## PH3 adsorbed on bare cubic TaN(100), distorted, coverage 0.65 per nm², intact
vdW-DF2 results
remark: the thin slab distorts; the surface is metastable, as it has a lower form
shortest adsorbate–surface P–Ta distance: 2.68 Å